Computed values

a-HfO$_{2}$ (6.7 OH/nm²), surface Hf atom (bonded to 6 O, and to Cl of the adsorbate; 3.2 Å below the adsorbate-free surface's top heavy atom) beside intact adsorbed MoOCl4, coverage 0.84 × 10¹⁴ cm⁻² by r2SCAN ΔSCF on r2SCAN+rVV10 geometries (remark: its lab check passed, but had no case like this; one small patch, and a learned potential made the glass; its calibration, in a metal, may not carry over; at best metastable, as a reacted form is lower; a bond of the surface opens; less sure for a transition metal in a compound) => binding energy E$_{b}$ of the hafnium 4f7/2 level with respect to the vacuum level of the surface without adsorbates (calibrated to one measured line) 21.11 eV